{"compound": "pyrite FeS₂", "method": "vdW-DF", "isotropic shear modulus μ (Hill approximation) [GPa]": 117.8, "aggregate Young's modulus Y (VRH) [GPa]": 272.8, "elastic stiffness constant C11 [GPa]": 342.2, "elastic stiffness constant C12 [GPa]": 28.01, "elastic stiffness constant C44 [GPa]": 97.11, "experimental value": "shear modulus = 132.5 GPa (pyrite, isotropic polycrystalline average), Young's modulus = 299.9 GPa (pyrite), C11 = 381.8 GPa (pyrite, single crystal, 298 K), C12 = 31 GPa (pyrite, single crystal, 298 K), C44 = 109.4 GPa (pyrite, single crystal, 298 K)"}
{"compound": "WFe", "space_group": "#65", "method": "DFT (PBEsol)", "a-axis length [angstrom]": 3.129, "b [angstrom]": 4.188, "unit-cell parameter c [angstrom]": 4.076, "crystallographic density Dx [g/cc]": 14.90, "⟨dNN⟩ [angstrom]": 2.569, "smallest first-neighbour distance of tungsten [angstrom]": 2.569}
{"compound": "LaAg₂In", "space_group": "#225", "system": "+3% biaxial strain in the (110) plane, other dimensions held", "method": "DFT (LDA)", "electronic density of states near the Fermi level (within about 0.2 eV) [states/eV per atom]": 0.463, "average Fermi velocity [10⁵ m/s]": 5.732}
{"compound": "1T-SnSe₂", "method": "r2SCAN+rVV10", "softest optical mode frequency at q = 0 (negative if unstable) [cm-1]": 122.4}
{"compound": "β-tin Si", "space_group": "#141", "method": "DFT (r2SCAN)", "remark": "doubtful: it includes the strain energy of another functional's geometry", "ΔE vs. the cubic diamond phase [meV/atom]": 429.4}
{"compound": "NbNi₄", "space_group": "#87", "method": "DFT (PBEsol)", "bulk modulus B0 [GPa]": 230}
{"compound": "RbInPdO₃", "space_group": "#44", "method": "DFT (PBEsol)", "volume [Å3/atom]": 14.2}
{"compound": "InVP₂Br₂", "space_group": "#187", "system": "-3% uniaxial strain along [1-100], other dimensions held", "method": "DFT (LDA)", "calculated Eg [eV]": 0.00}